{"compound": "α-cristobalite SiO₂(101) surface with 4.9 single silanol groups per nm²", "system": "band of the bend of OH bonded to Si (mixed with the Si-O stretch of OH bonded to Si; 3 modes per cell) at the reacting site after the step Al-O-H* + HfCl4 → Al-O-HfCl3* + HCl (earlier: AlMe3 monomer binds at O-H and loses Me as CH4, then H2O replaces the grafted group's Me with OH, releasing CH4 (twice)), 1.6 nm² cell", "method": "rev-vdW-DF2", "remark": "not checked against measurements; the product may have lower forms", "infrared intensity per cell for polarization perpendicular to the surface [km/mol]": 220}